We ran DFT-r2SCAN on a complex of an Al-on-Zn substitution and a Zn monovacancy (Al_Zn–V_Zn) in ZnO (defect charge of -1) and found that its Bader charge of Zn (one atom 4.8 Å from the defect's centre) is 1.27 e.